First-principles data

- GaZn2AgSe4 (I-42m), -2.4% uniaxial strain along [110]: DFT (PBEsol) (remark: without LO-TO splitting) ω_max(Γ) 251 1/cm
- Hf2TiCoV4Ge4 (Amm2), at 5 GPa: DFT (r2SCAN) density of electronic states g(E) within roughly 0.4 eV on either side of the Fermi level 0.657 states/eV per atom
- hcp Al (P63/mmc), +2.4% shear strain between [1-100] and [0001]: hybrid DFT (HSE06) computed energy band gap 0.00 eV [measured: unstrained Al (phase not stated): band gap 0 eV (a metal, no gap)]
- SnMg2O4 (Cmc21): DFT (r2SCAN) volume per atom 10.7 A^3/atom
- ScInGe2O7 (C2): DFT (r2SCAN) avg. NN distance at the In site (6 neighbors) 2.195 angstrom
- Tl2PdF6 (Fm-3m): DFT (r2SCAN) volume per atom 17.3 A^3/atom
- ZrPbO3 (Cm): DFT (r2SCAN) E_f -2.71 eV/atom
- ZnNaCs2F6 (Fm-3m), at 16 GPa: hybrid DFT (HSE06) computed energy band gap 0.00 eV